Calculated properties

Compound & Space group & Functional & Remark & Energy of mixing from VH4O2Cl2 and VH4O2I2 in the C2/m structure [meV/atom] \\
\hline
VH4O2ICl & Cm & DFT-PBEsol & not the ground state; doubtful: the cell and its end members may not have kept one structure & 21.05 \\